[HSE06 on r2SCAN+rVV10 geometries] non-centrosymmetric orthorhombic Pca21 Hf₀.₅Zr₀.₅O₂ co-substituted with N on 3.12% of the anion positions and F on 3.12% of the anion positions, zero stress, single Hf₁₆Zr₁₆O₆₀N₂F₂ SQS, homogeneous polarization switching via the tetragonal phase: theoretical band gap (at the transition state) = 5.5 eV
[HSE06 on r2SCAN+rVV10 geometries] scandium and molybdenum co-doped HfO₂, monoclinic P21/c polymorph, 12.5% and 6.25% of cation sites respectively, fully relaxed, single Hf₂₆Sc₄Mo₂O₆₄ SQS (remark: not checked against measurements): theoretical band gap (counting any defect levels) = 2.9 eV
[PBEsol] wurtzite Al0.67Sc0.33N with Ca on 8.33% of the cation sites and Ti on 8.33% of the cation sites, stress-free, one quasi-random Al24Sc16Ti4Ca4N48 cell (remark: the same calculation in HSE06 missed its lab check): theoretical band gap (counting any defect levels) = 1.7 eV
[HSE06 on r2SCAN+rVV10 geometries] (Be, Hf) co-doped layered hexagonal GaN with 4.17% Be and 4.17% Hf on the cation sites, layers held flat, fully relaxed, single Ga₄₄Be₂Hf₂N₄₈ SQS (remark: this method missed its lab check): theoretical band gap (counting any defect levels) = 2.7 eV
[r²SCAN] vacancy-compensated Eu-doped HfO₂ in the antipolar Pbca structure, 6.25% Eu on cation sites, 1.56% V_O on O sites, fully relaxed, single Hf₃₀Eu₂O₆₃ SQS (remark: not checked against measurements; 4f levels left out): theoretical band gap (counting any defect levels) = 4.5 eV
[DD-PBE0 on r2SCAN+rVV10 geometries] (Mg, W) co-doped anatase TiO₂ (1 Mg_Ti + 1 W_Ti in 16 f.u.), minimum-energy arrangement among those tried, cell and ions relaxed to zero stress, Pmm2 (remark: not checked against measurements): theoretical band gap = 3.6 eV
[HSE06 on r2SCAN+rVV10 geometries] van der Waals heterostructure of monolayer HfSe₂ on polar monolayer In₂Te₃ (α-In₂Se₃ structure), 2×2 top layer, 30° interlayer rotation, √3×√3 polar bottom layer strained to fit, its intrinsic dipole pointing to HfSe₂ above its fourfold side (remark: not checked against measurements): theoretical band gap = 0.2 eV
[HSE06 on r2SCAN+rVV10 geometries] wurtzite ZnO doped with Sn (2.08% of cation sites), charge-compensated by cation vacancies (2.08% of cation sites), σ = 0, Zn₄₆SnO₄₈ SQS (one configuration), lowest path found for P reversal of 48 f.u., no constraint on the path: theoretical band gap (at the transition state) = 2.2 eV
[LDA] TiO₂:Zn,H (rutile, 1 Zn_Ti + 2 H_i in 16 f.u.), lowest-energy configuration in the search, zero-stress geometry, symmetry P-1 (remark: not checked against measurements; the rutile cell can't hold a distortion that may lower it): theoretical band gap = 2.1 eV
[r2SCAN+rVV10] (Zn, Ti) co-doped layered hexagonal AlN with 16.7% Zn and 16.7% Ti on the cation sites, layers held flat, epitaxially strained to the (0001) plane of the wurtzite phase at 0% biaxial strain, single Al₃₂Zn₈Ti₈N₄₈ SQS (remark: the same calculation in HSE06 missed its lab check): theoretical band gap (counting any defect levels) = 0.5 eV
[HSE06 on r2SCAN+rVV10 geometries] polar orthorhombic (Pca21) ZrO2 with Al on 6.25% of the cation sites and H on 3.12% of the anion sites, stress-free, one quasi-random Zr30Al2O62H2 cell, uniform polarization reversal with oxygen crossing the cation planes, through Pbcm: theoretical band gap (at the transition state) = 5.5 eV
[HSE06 on r2SCAN+rVV10 geometries] (110)-oriented SrTiO₃/SrHfO₃ perovskite superlattice, 3/1 cation-layer period, stress-free, P21 symmetry (remark: not checked against measurements): theoretical band gap = 3.9 eV
[HSE06 on r2SCAN+rVV10 geometries] non-polar Pbcn phase of HfO₂ with 6.25% of the cations replaced by La and 6.25% by V, fully relaxed, single Hf₂₈La₂V₂O₆₄ SQS (remark: not checked against measurements): theoretical band gap (counting any defect levels) = 3.7 eV
[r²SCAN] polar orthorhombic HfO₂ (space group Pca2_1) with 6.25% of the cations replaced by Sr and 6.25% by W, fully relaxed, single Hf₂₈Sr₂W₂O₆₄ SQS (remark: not checked against measurements): theoretical band gap (counting any defect levels) = 2.9 eV
[DD-PBE0 on r2SCAN+rVV10 geometries] anatase TiO2 with 1 Mg for Ti and 2 Sb for Ti in 16 formula units, lowest arrangement found, stress-free, space group C2 (remark: not checked against measurements): theoretical band gap = 3.9 eV
[HSE06 on r2SCAN+rVV10 geometries] vacancy-compensated Sr-doped HfO₂ in the antipolar Pbca structure, 6.25% Sr on cation sites, 3.12% V_O on O sites, epitaxially strained to the (001) plane of the polar phase at 0% biaxial strain, in its own lowest-energy orientation, single Hf₃₀Sr₂O₆₂ SQS (remark: not checked against measurements): theoretical band gap (counting any defect levels) = 5.8 eV
[PBEsol] Al₀.₇₅Sc₀.₂₅N (rock salt, NaCl type) with 2.08% of the cation sites and 2.08% of the N sites left vacant as compensating vacancies, fully relaxed, single Al₃₅Sc₁₂N₄₇ SQS (remark: the same calculation in HSE06 missed its lab check): theoretical band gap (counting any defect levels) = 1.3 eV
[r²SCAN] layered hexagonal ZnO doped with 25 cat% Ca, held flat, epitaxially strained to the (0001) plane of the wurtzite phase at +1% biaxial strain, single Zn₃₆Ca₁₂O₄₈ SQS (remark: the same calculation in HSE06 missed its lab check): theoretical band gap (counting any defect levels) = 2.2 eV
[HSE06 on r2SCAN+rVV10 geometries] rutile (101) TiO₂/SnO₂ SL, cation planes per layer: 1/3, stress: zero, SG Pc (remark: not checked against measurements): theoretical band gap = 3.5 eV
[optB86b-vdW] Ga₂SSe (GaSe structure) bilayer, AbbA BccB, layers ordered Se-Ga-Ga-S then S-Ga-Ga-Se going up, stacking listed bottom to top, anions in uppercase (remark: not checked against measurements): theoretical band gap = 1.8 eV
[HSE06 on r2SCAN+rVV10 geometries] single-layer PtSe₂ stacked on polar single-layer CuGaP₂Se₆, commensurate √3×√3/1×1 stack, 30° relative rotation, matching strain applied to the polar layer, its dipole moment directed away from PtSe₂, which faces its copper-free side (remark: not checked against measurements): theoretical band gap = 1.4 eV
[HSE06 on r2SCAN+rVV10 geometries] barium and tantalum co-doped Hf₀.₅Zr₀.₅O₂, monoclinic P21/c polymorph, 6.25% and 12.5% of cation sites respectively, fully relaxed, single Hf₁₃Zr₁₃Ta₄Ba₂O₆₄ SQS (remark: not checked against measurements; the monoclinic phase is strongly distorted): theoretical band gap (counting any defect levels) = 4.9 eV
[HSE06 on r2SCAN+rVV10 geometries] perovskite SrTiO₃ with 1 Sr replaced by Pb in a supercell of 8 formula units, stress-free, space group R3 (remark: not checked against measurements): theoretical band gap = 3.6 eV
[r²SCAN] layered hexagonal (held flat) Zn0.67Mg0.33O with Sc on 8.33% of the cation sites and compensating vacancies on 4.17% of the cation sites, stress-free, one quasi-random Zn26Mg16Sc4O48 cell (remark: the same calculation in HSE06 missed its lab check): theoretical band gap (counting any defect levels) = 2.3 eV